Simulation summary

According to WC, anti-ThCr2Si2-type Dy2BiO2 (under an applied pressure of 10 GPa) has a density of states within about 0.2 eV of the Fermi level of 5.179 states/eV per atom, a spin polarisation near the Fermi level of -97.73 % and a largest spin moment on one atom of 4.837 μB.
According to PBEsol, Sn2C7Si [Cm] has a density of states within about 0.2 eV of the Fermi level of 0.058 states/eV per atom.